Crystal; Case; Functional; Remark; Quadrupole coupling C_Q of ¹⁷O [MHz]
am-InGaZnO4; "O atom (bonded to 2 Ga and 1 Zn; 3.82 Å from the defect) at an O vacancy (charge 0; the missing O was bonded to 2 Ga and 1 Zn; nearest metals Ga at 1.6 Å, Ga at 1.6 Å, Zn at 2.0 Å, Zn at 3.8 Å and In at 3.8 Å)"; HSE06 on r2SCAN geometries; "such values missed their lab check; a learned potential made the glass"; 4.32